First-principles data

At the VASP (PBEsol with hybrid band edges) level, ZnTe:P (N_P = 10^19.8 cm⁻³, T<sub>growth</sub> = 700 °C, anion share = 0.6) shows a log10 of the holes per cm³ of 19.79, an acceptor level of 0.0447 eV, a log10 of the compensating charge per cm³ of 17.96 and a supersaturation of 0.621 eV.
At the PBE level, a hexagonal CsTaSe<sub>3</sub>(10-10) slab (space group #194) shows a surface energy of 0.1 J/m².